DFT results

Mg3Ca (space group Pm-3m) / DFT-PBEsol / lowest optical phonon frequency at Γ (imaginary shown as negative) 142.7 cm⁻¹ / λ 0.309 / mean free path of electrons at 300 K 12.78 nm
trigonal LaMn2O6 (space group P-31m, trigonal) / DFT-PBEsol / lowest optical phonon frequency at Γ (imaginary shown as negative) 112.2 cm⁻¹
trigonal ordered ZnS0.5Te0.5 (space group P3m1, trigonal), (11-20) plane strained biaxially by -2.4% / DFT-HSE06 / lowest optical phonon frequency at Γ (imaginary shown as negative) 28.67 cm⁻¹
TlSbTe2 (space group R3m) / DFT-HSE06 / lowest optical phonon frequency at Γ (imaginary shown as negative) 39.53 cm⁻¹
NiSi2 (space group Fm-3m), +2.25% biaxial strain in the (110) plane / DFT-PBEsol / lowest optical phonon frequency at Γ (imaginary shown as negative) 277.3 cm⁻¹
monoclinic O2S3Sb2Sr2 (space group C2/m, monoclinic) / MACE-MPA-0 (machine-learned potential) / lowest optical phonon frequency at Γ (imaginary shown as negative) -61.10 cm⁻¹
rhombohedral ordered Cd0.25Mg0.75Se (space group R-3m, rhombohedral) / DFT-r2SCAN / lowest optical phonon frequency at Γ (imaginary shown as negative) 63.05 cm⁻¹ / relative permittivity εr (electronic contribution, averaged over directions) 6.526 / n∞ (orientational average) 2.555 / birefringence Δn (ne − no) -0.005
tetragonal GeSiTi2Zr2 (space group P4mm, tetragonal) / MACE-MPA-0 (machine-learned potential) / lowest optical phonon frequency at Γ (imaginary shown as negative) 108.5 cm⁻¹